| Compound | Symmetry | Case | Functional | AMSET-calculated p-type mobility at 900 K along the axis with the second-highest mobility [cm²/Vs] | Polar optical phonon (POP) fraction of intrinsic hole scattering at 900 K [%] | Intrinsic hole–polar-phonon scattering rate at 900 K [per ps] | AMSET-calculated mobility at 900 K for a hole concentration of 10¹⁹ cm⁻³ [cm²/Vs] | σ (p = 10¹⁹ cm⁻³, 900 K, AMSET) [S/cm] | Maximum p-type power factor along the best axis at 900 K from AMSET [μW/(cm K²)] |
|---|---|---|---|---|---|---|---|---|---|
| HgMgSi2P4 | I-4, No. 82 | temperature: 900, carriers: holes, doping: 19 | r²SCAN | 7 | 87 | 171.6 | 6 | 10 | 29.1 |